1. MgPd5Al4(110) slab (No. 123), 4.3-Å-thick slab: HSEsol (remark: doubtful) DOS within ~0.2 eV of EF 0.352 states/eV per atom
2. CoPt (No. 160): r²SCAN DOS within ~0.2 eV of EF 0.874 states/eV per atom, DOS spin polarization near EF -51.95 %, maximum spin magnetic moment on a single atom 2.134 μB; vs experiment: CoPt (CuAuI type, P4/mmm): ordered moment 1.6 μB (for Co, ordered)
3. Mn2Fe3Al3 (No. 71): r²SCAN DOS within ~0.2 eV of EF 0.525 states/eV per atom, G_VRH 149.3 GPa, VRH Young's modulus 365.8 GPa, ν (Hill average) 0.225, aggregate compressional wave velocity VP 7.944 km/s, shear sound speed (polycrystalline) 4.733 km/s
4. Ni3Cu(11-20) slab (No. 166), 6.2-Å-thick slab: BEEF-vdW DOS within ~0.2 eV of EF 1.411 states/eV per atom, DOS spin polarization near EF -70.78 %, maximum spin magnetic moment on a single atom 0.724 μB
5. W4Mo5(110) slab (No. 139), 6.7-Å-thick slab: LDA DOS within ~0.2 eV of EF 0.912 states/eV per atom
6. Pt3Cu(110) slab (No. 123), 5.8-Å-thick slab: HSE DOS within ~0.2 eV of EF 0.614 states/eV per atom
7. Ca3Cu4Ga4(100) slab (No. 217), 11.2-Å-thick slab: r²SCAN DOS within ~0.2 eV of EF 0.628 states/eV per atom
8. RbCuF3, (100) film, about 12 Å thick, with H for the outermost F: GGA-PBEsol DOS within ~0.2 eV of EF 0.247 states/eV per atom
9. SrMnSb2 (P4/nmm), (101) surface, 8.1 Å film: LDA (remark: not the ground state) DOS within ~0.2 eV of EF 0.570 states/eV per atom, DOS spin polarization near EF 11.84 %, maximum spin magnetic moment on a single atom 2.492 μB
10. Rh5Zn4Si(101) slab (No. 123), 5.8-Å-thick slab: HSE DOS within ~0.2 eV of EF 0.410 states/eV per atom
11. TiV2Mn(100) slab (No. 71), 4.4-Å-thick slab: GGA-PBEsol (remark: doubtful) DOS within ~0.2 eV of EF 1.143 states/eV per atom, DOS spin polarization near EF -5.95 %, maximum spin magnetic moment on a single atom 3.157 μB
12. SrTaIr2Al(100) slab (No. 119), 8.4-Å-thick slab: GGA-PBEsol DOS within ~0.2 eV of EF 0.783 states/eV per atom
13. Zr4Mn (No. 87): r²SCAN DOS within ~0.2 eV of EF 0.970 states/eV per atom
14. SrZn2Sn2(100) slab (No. 11), 9.4-Å-thick slab: r²SCAN (remark: doubtful) DOS within ~0.2 eV of EF 0.251 states/eV per atom
15. TiV2C2(11-20) slab (No. 166), 7.3-Å-thick slab: GGA-PBEsol DOS within ~0.2 eV of EF 0.675 states/eV per atom
16. MoCo3Si5 (No. 156): r2SCAN+rVV10 DOS within ~0.2 eV of EF 0.208 states/eV per atom
17. Au2Al(110) slab (No. 225), 17.0-Å-thick slab: r2SCAN+SOC DOS within ~0.2 eV of EF 0.359 states/eV per atom
18. BaSrAu4 (P6/mmm): TASK DOS within ~0.2 eV of EF 0.254 states/eV per atom
19. MnAl2Ge (No. 63): r2SCAN-L DOS within ~0.2 eV of EF 0.217 states/eV per atom, DOS spin polarization near EF 10.85 %, maximum spin magnetic moment on a single atom 0.851 μB
20. Zr2WGe2(100) slab (No. 127), 10.2-Å-thick slab: GGA-PBEsol DOS within ~0.2 eV of EF 0.772 states/eV per atom
21. IrCoCuAl (F-43m): HSE03 DOS within ~0.2 eV of EF 0.314 states/eV per atom, DOS spin polarization near EF -22.71 %, maximum spin magnetic moment on a single atom 1.813 μB
22. Nb4V2Mo3 (No. 164): HSE DOS within ~0.2 eV of EF 0.860 states/eV per atom
23. Nb2Co3Sn, (10-10) film, about 9 Å thick (on the ordered crystal's own axes), with Pt for the outermost Co: HSE03+SOC DOS within ~0.2 eV of EF 0.713 states/eV per atom
24. Ca2PtPd (No. 225): r2SCAN+SOC DOS within ~0.2 eV of EF 0.231 states/eV per atom, average Fermi velocity 4.989 10⁵ m/s
25. LaHg2 (No. 191): GGA-PBEsol DOS within ~0.2 eV of EF 0.693 states/eV per atom, average Fermi velocity 5.570 10⁵ m/s
26. Sc2SiS (R-3m), (11-20) surface, 7.4 Å film: GGA-PBEsol DOS within ~0.2 eV of EF 0.543 states/eV per atom
27. PtNi2Cu5(100) slab (No. 139), 3.6-Å-thick slab: LDA DOS within ~0.2 eV of EF 1.228 states/eV per atom, DOS spin polarization near EF -57.67 %, maximum spin magnetic moment on a single atom 0.465 μB
28. EuZn2Sn2(100) slab (No. 129), 6.8-Å-thick slab: r²SCAN (remark: doubtful) DOS within ~0.2 eV of EF 0.718 states/eV per atom
29. Pd2NiAu(11-20) slab (No. 166), 6.9-Å-thick slab: r2SCAN+rVV10 DOS within ~0.2 eV of EF 0.657 states/eV per atom, DOS spin polarization near EF -41.23 %, maximum spin magnetic moment on a single atom 1.176 μB
30. Ta2Nb2C3 (R-3m): HISS DOS within ~0.2 eV of EF 0.152 states/eV per atom
31. MgIrZn2 (No. 139): r²SCAN DOS within ~0.2 eV of EF 0.333 states/eV per atom, average Fermi velocity 7.420 10⁵ m/s
32. Nb5Mn4Ru(110) slab (No. 123), 4.3-Å-thick slab: HSE DOS within ~0.2 eV of EF 0.526 states/eV per atom, DOS spin polarization near EF -20.32 %, maximum spin magnetic moment on a single atom 3.412 μB